Ti4MoC5 (space group No. 166), Sc substituting for Ti (site 1 of 2), 1/16 substitution | PET-MAD-S 1.6 (machine-learned potential) | energy of substitution 1.0 eV
6R-TaS2, Ca substituting for Ta (site 2 of 2), 1/8 substitution | LDA (remark: doubtful: it includes the strain energy of another functional's geometry) | energy of substitution 1.5 eV
SrRhAl4Si2 (space group No. 123), Tl substituting for Al, 1/16 substitution | mBEEF (remark: doubtful: it includes the strain energy of another functional's geometry) | energy of substitution 1.6 eV
Y2C3N6 (space group C2/m), Ge substituting for N (site 3 of 3), 1 in 18 | SOGGA (remark: doubtful: it includes the strain energy of another functional's geometry) | energy of substitution 5.8 eV
Pb3Sn2S2Se3 (space group No. 160), Bi substituting for S (next to 6 Pb), 1/8 substitution | optB86b-vdW (remark: doubtful: it includes the strain energy of another functional's geometry) | energy of substitution 2.2 eV
Rb2MgMnF6 (space group No. 123), Ca substituting for Mg, 1/4 substitution | r²SCAN+rVV10 (remark: not the ground state) | energy of substitution -0.8 eV
Pt8In2P (space group No. 65), Ga substituting for In, 1/6 substitution | r²SCAN+D3(BJ)-ATM | energy of substitution 0.1 eV
Fe3Si (space group No. 225), Zr substituting for Fe (next to 4 Fe and 4 Si), 1/24 substitution | PBEsol | energy of substitution 1.3 eV
B3Si (space group No. 12), Hg substituting for B (site 4 of 4), 1/48 substitution | r²SCAN+D4 | energy of substitution 6.2 eV
MgAl2O4 spinel, Co substituting for Mg, 1/8 substitution | r²SCAN+rVV10 (remark: doubtful: it includes the strain energy of another functional's geometry) | energy of substitution 3.7 eV
stibnite Sb2S3, Si substituting for Sb (3-fold site), 1/16 substitution | rVV10 | energy of substitution 0.6 eV
GeSi4 (space group I41/a), P substituting for Ge, 1 in 8 | HSE06 | energy of substitution 0.5 eV
Zn6S2Se3Te (space group No. 8), Sb substituting for Se (site 2 of 3), 1/9 substitution | MS0 (remark: doubtful: it includes the strain energy of another functional's geometry) | energy of substitution 2.6 eV
CsLi2H3O3 (space group P21/m), S substituting for O (site 2 of 3), 1 in 12 | r²SCAN | energy of substitution 2.3 eV
CrAu12In3 (space group No. 123), Cd substituting for In (site 1 of 2), 1/6 substitution | WC (remark: doubtful: it includes the strain energy of another functional's geometry) | energy of substitution -0.2 eV
Hf2ZrSeTe5 (space group No. 156), Ta substituting for Hf (next to 6 Te), 1/8 substitution | SOGGA (remark: doubtful: it includes the strain energy of another functional's geometry) | energy of substitution 1.4 eV